ScAg5 (P4/mmm) was studied in DFT (LDA), where its cell volume per atom equals 16.9 Å3/atom.
Within PET-OMat-S (machine-learned potential), Pb5Se4Te (R3m) is found to have a cell volume per atom of 34.9 Å3/atom.
La4RuAu (Cmmm) was studied in DFT-r2SCAN, where its cell volume per atom equals 35.3 Å3/atom.
Within DFT (LDA), C5Ge2Si3 (Imm2) is found to have a cell volume per atom of 11.6 Å3/atom.
SnGe2 (Imm2) was studied in DFT-r2SCAN, where its cell volume per atom equals 26.7 Å3/atom.
OsAgO4 (I-4) was studied in MACE-MPA-0 (machine-learned potential) (remark: doubtful: it relaxed to a cell whose proportions differ from the given one's by over 8%), where its cell volume per atom equals 23.5 Å3/atom.
Within DFT (LDA), NiAs-type BaO (P63/mmc) is found to have a cell volume per atom of 19.6 Å3/atom.
Within OFR2, Ca2Au2AsSb (P3m1) is found to have a cell volume per atom of 23.1 Å3/atom.